First-principles data

Formula, Theory, Remark, E_m(Si_Ir–V_Ir) along [001] [eV], E_m(Si_Ir–V_Ir) along [1-30] [eV], "E_m(Si_i) along [001], interstitial or interstitialcy [eV]", "E_m(Si_i) along [1-30], interstitial or interstitialcy [eV]"
grain boundary diffusion of Si along the Σ5 (310)[001] symmetric tilt grain boundary in fcc Ir, RPBE, the same calculation in r2SCAN missed its lab check, 1.34, 1.54, 1.81, 1.99